First-principles data

Within r2SCAN meta-GGA, amorphous Al0.31Sn0.3In0.24Ga0.15O1.65 (remark: a learned potential made the glass) is found to have a static k value of 13.6.
Within r2SCAN with HSE06's shift, amorphous SiAlBOxNy (Si:Al:B = 59:27:14, O:N = 95:5) (remark: a learned potential made the glass) is found to have a computed optical band gap (Tauc) of 6.68 eV and a real part of the refractive index at 633 nm of 1.522.